DFT results

Task: estimate the PET-MAD-S 1.6 (machine-learned potential) result for Ga2 Mo1 Ti2 (No. 12).
Answer: volume 16 Å³/atom

Task: estimate the HSE06 hybrid DFT result for La1 Pt3 Zn2 (No. 191).
Answer: volume 18 Å³/atom

Task: estimate the HSE06 hybrid DFT result for Nb1 O7 Si2 Zr1 (No. 5) (on the lattice of ZrVSi2O7) (remark: doubtful: a missing or small moment may come from starting with too little spin, or none).
Answer: near-Fermi-level density of states (DOS, window half-width ≈ 0.4 eV) 0.242 states/eV per atom

Task: estimate the r2SCAN meta-GGA result for ZnO (F-43m) (+2.25% shear strain between [001] and [110]).
Answer: calculated E_g (direct) 1.096 eV
Experiment gives unstrained ZnO (zinc blende, F-43m) a band gap of 3.27 eV.

Q: What does SevenNet-0+D3(BJ) (machine-learned potential) give for Lu1 N3 Y2 (No. 44)?
A: The volume is 18 Å³/atom.

Q: What does SevenNet-0 (machine-learned potential) give for Pb5 Se1 Te4 (No. 166) (remark: without LO-TO splitting)?
A: The highest Γ-point phonon frequency is 125 cm-1.

Q: What does r2SCAN meta-GGA give for L12 AuCu₃?
A: The lowest zone-center optical phonon frequency (negative if imaginary) is 119.7 cm-1.

Q: What does DFT (PBEsol) give for Ca1 Sb2 Sr2 (No. 36)?
A: The polycrystalline shear wave velocity is 1.724 km s⁻¹ and the Debye temperature from elastic wave velocities is 173.0 K.

Task: estimate the r2SCAN meta-GGA result for chalcopyrite AgAlS₂ (-2% uniaxial strain along [001]).
Answer: a-axis length 5.776 angstrom, unit-cell parameter c 10.14 angstrom, density 3.908 g cm⁻³, average nearest-neighbour interatomic distance 2.334 angstrom, shortest S–X distance (X in the first shell) 2.256 angstrom and distance from sulfur to the furthest atom in its first coordination sphere 2.569 angstrom
In the lab, unstrained AgAlS2 (chalcopyrite, I-42d) shows a = 5.707, c = 10.28 Å (298 K) and a density of 3.94 g/cm³.

Task: estimate the DFT (PBEsol) result for CdSbO2Cl (P21/m).
Answer: bulk modulus B_0 56 GPa

Q: What does r2SCAN+rVV10 give for CsVTe2 (C2/c)?
A: The magnetic moment is 0.5 μ_B/atom.

Q: What does BEEF-vdW give for Be1 Ge2 N4 Zn1 (No. 82) (at 4.5 GPa)?
A: The volume is 10 Å³/atom.

Task: estimate the HSE06 hybrid DFT result for YLiO2 (R-3m).
Answer: formation enthalpy -3.0 eV atom⁻¹

Q: What does r2SCAN meta-GGA give for Al1 Si1 Ti1 (No. 189)?
A: The basal-plane ρ_e-ph at 300 K is 86.36 μΩ·cm, the c-axis resistivity due to electron-phonon scattering at 300 K is 62.16 μΩ·cm, the electron-phonon coupling constant λ is 1.014 and the mean free path l_e of conduction electrons at 300 K is 2.951 nm.

Task: estimate the DFT (PBEsol) result for L10 PtPd (No. 123).
Answer: formation enthalpy 0.0 eV atom⁻¹

Q: What does HSE06 hybrid DFT give for C2 Mn2 Sr1 (No. 139)?
A: The magnetic moment is 0.9 μ_B/atom.

Task: estimate the SCAN result for Hg1 Te1 (No. 216).
Answer: formation enthalpy -0.2 eV atom⁻¹
As measured, it has a formation enthalpy of -7.6 kcal/mol (298 K).

Task: estimate the mTASK result for Cu1 Mn1 Zn6 (No. 123) (-1% biaxial strain in the (001) plane).
Answer: near-Fermi-level density of states (DOS, window half-width ≈ 0.2 eV) 0.232 states/eV per atom, spin polarization P close to the Fermi level -26.56 % and maximum local spin moment 4.085 μ_B

Task: estimate the r2SCAN+D3(BJ)-ATM result for Hf1 La2 Mg1 O6 (No. 148).
Answer: hole effective mass m_h* harmonically averaged over directions 1.097 mₑ

Task: estimate the rev-vdW-DF2 result for Ge2 Se1 Te1 (No. 160).
Answer: formation enthalpy -0.1 eV atom⁻¹

Q: What does r2SCAN meta-GGA give for PdMn7 (Fm-3m) (-1% biaxial strain in the (001) plane)?
A: The calculated bandgap energy is 0.0 eV.

Q: What does r2SCAN meta-GGA give for Ge1 Mg2 (No. 62)?
A: The polycrystalline shear wave velocity is 2.946 km s⁻¹ and the Debye temperature from elastic wave velocities is 361.2 K.
As measured, Ge1 Mg2 (Fm-3m) has a Debye temperature of 363 K.

Task: estimate the DFT (PBEsol) result for TlNaCdO2 (C2/m) (remark: doubtful).
Answer: hole effective mass m_h* harmonically averaged over directions 3.715 mₑ

Q: What does DFT (PBEsol) give for Pd1 V5 (No. 65) (-2.25% uniaxial strain along [001]) (remark: without LO-TO splitting)?
A: The highest Γ-point phonon frequency is 294 cm-1.